Calculations on CsAc2F7 [Cmmm] with PBEsol yield a lowest optical phonon at the zone centre (negative if imaginary) of -37.18 cm⁻¹, a mean electronic relative permittivity of 2.193 and a long-wavelength refractive index (mean over directions) of 1.481. With EAM (force field), we obtain for the (010) surface of W7Ag [Cmmm] (6.6 Å film) a surface energy of 2.29 J/m². Calculations on the (010) surface of Pb4Cd2S3Se3 [C2/m] (12.4 Å film) with HSE06 yield a calculated band gap of 1.71 eV. Calculations on GaAl3P2Sb2 [Cm] with SevenNet-l3i5+D3(BJ) (machine-learned potential) yield a volume of 24.3 Å³ per atom. Calculations on the Co₃PdNi₂ (112̄0) surface [P3m1] (5.1 Å thick) with r2SCAN+rVV10 yield a calculated band gap of 0.00 eV. With HSE06, we obtain for the MoRu₇ (112̄0) surface [P6̄m2] (5.4 Å thick) a work function of 4.47 eV. With HSE06, we obtain for Au8Ga2Sb [C2/m] (remark: doubtful: the k-mesh, or the interpolation on it, may be too coarse) a density of states within about 0.4 eV of the Fermi level of 0.267 states/eV per atom. Calculations on the Cd₃S₂Se (0 1 0) surface [Cc] (7.3 Å thick) with PBEsol yield a surface energy of 0.34 J/m². Calculations on SrRuAgP [P4/nmm] with r²SCAN yield a lattice constant a of 3.998 Å, a lattice constant c of 10.91 Å, a density of 6.238 g/cm³, a mean distance to the nearest neighbour of 2.673 Å and a shortest distance between two atoms of 2.318 Å. Calculations on Y₈AuGe₅ [I4̄] with BEEF-vdW yield a density of states within about 0.4 eV of the Fermi level of 0.576 states/eV per atom. With r²SCAN, we obtain for Ga substituting for Cu (site 1 of 2) in Cu3Al [Pmmn] (1 in 24) a lattice constant a of 4.192 Å, a lattice constant b of 5.194 Å, a lattice constant c of 4.470 Å, a mean distance from the doped site to its 12 nearest neighbours of 2.608 Å and a change in volume per atom of 0.982 %. Calculations on La₆SbAs₅ [C2/m] with vdW-DF2 yield a density of states within about 0.4 eV of the Fermi level of 0.166 states/eV per atom.